Computed values

amorphous SiO2 surface with an OH density of 4.1 nm⁻², trimethylaluminium adsorbed on a full inhibitor layer of bis(dimethylamino)dimethylsilane (bound by SiMe2(NMe2)2 + H* → SiC4H12N* + C2H7N; 2.1 per nm²), less one molecule per cell,, 1.45 nm² periodic slab, gas held at 10 Pa
functional: transition-state theory on HSE06-D3(BJ)//r²SCAN+rVV10
remark: not checked against measurements; one patch of a glass that a learned potential made; the reference layer relaxed to a lower form; the slab has a lower form; with estimated vibrations
log10 of the equilibrium fractional coverage by the intact molecule, ignoring reactions (250 °C): -2.6

Cu (111), bare, bis(ethylcyclopentadienyl)ruthenium adsorbed on a full inhibitor layer of trichloro(propyl)silane (bound by Si(nPr)Cl3 → SiC3H7Cl2* + Cl*; 2.0 per nm²), less one molecule per cell,, 1.48 nm² periodic slab, gas held at 10 Pa
functional: transition-state theory on rev-vdW-DF2//r²SCAN+rVV10
remark: not checked against measurements; with estimated vibrations
log10 of the equilibrium fractional coverage by the intact molecule, ignoring reactions (250 °C): -4.9

amorphous Al2O3 surface with an OH density of 7.2 nm⁻², Mo(CO)6 adsorbed on a full inhibitor layer of methanesulfonic acid (bound by MeSO3H + OH* → CH3SO3* + H2O; 3.6 per nm²), less one molecule per cell,, 1.11 nm² periodic slab, gas held at 10 Pa
functional: transition-state theory on rev-vdW-DF2//r²SCAN+rVV10
remark: not checked against measurements; one patch of a glass that a learned potential made; the slab has a lower form; with estimated vibrations
log10 of the equilibrium fractional coverage by the intact molecule, ignoring reactions (250 °C): -8.4

non-crystalline Si3N4 with 4.3 surface NH2 and 4.3 surface NH per square nanometer, tetrakis(ethylmethylamido)hafnium adsorbed on a full inhibitor layer of acetic acid (bound by AcOH + NH2* → C2H3O2* + NH3; 4.3 per nm²), 1.16 nm² periodic slab, gas held at 10 Pa
functional: transition-state theory on optB88-vdW//r²SCAN+rVV10
remark: not checked against measurements; crowded by its periodic images; one patch of a glass that a learned potential made; the slab has a lower form; with estimated vibrations
log10 of the equilibrium fractional coverage by the intact molecule, ignoring reactions (250 °C): -5.0

W (110), bare, Si2Cl6 adsorbed on a full inhibitor layer of butanethiol (bound by BuSH → C4H9* + S* + ½ H2; 2.7 per nm²), less one molecule per cell,, 1.48 nm² periodic slab, gas held at 10 Pa
functional: transition-state theory on rev-vdW-DF2//r²SCAN+rVV10
remark: not checked against measurements; with estimated vibrations
log10 of the equilibrium fractional coverage by the intact molecule, ignoring reactions (400 °C): -10.3

TiN(111) covered by a complete O layer continuing the N sublattice, with H on one third of the O atoms, pentakis(dimethylamido)tantalum adsorbed, 0.93 nm² periodic slab, gas held at 10 Pa
functional: transition-state theory on r²SCAN+rVV10
remark: not checked against measurements
log10 of the equilibrium fractional coverage by the intact molecule, ignoring reactions (250 °C): -5.3

amorphous HfO2 with 6.7 OH per nm², tetrakis(tert-butoxo)hafnium adsorbed on a full inhibitor layer of trimethoxy(propyl)silane (bound by Si(nPr)(OMe)3 + H* → SiC5H13O2* + CH4O; 2.5 per nm²), less one molecule per cell,, 1.19 nm² cell, gas at 10 Pa
functional: transition-state theory on optB88-vdW//r²SCAN+rVV10
remark: not checked against measurements; crowded by its periodic images; one patch of a glass that a learned potential made; with estimated vibrations
log10 of the equilibrium fractional coverage by the intact molecule, ignoring reactions (250 °C): -2.6

Ru (0001), bare, tetrakis(tert-butoxo)hafnium adsorbed on a full inhibitor layer of trimethoxy(propyl)silane (bound by Si(nPr)(OMe)3 → SiC6H15O3* + ½ H2; 1.9 per nm²), 1.57 nm² periodic slab, gas held at 10 Pa
functional: transition-state theory on rev-vdW-DF2//r²SCAN+rVV10
remark: not checked against measurements; with estimated vibrations
log10 of the equilibrium fractional coverage by the intact molecule, ignoring reactions (250 °C): -9.9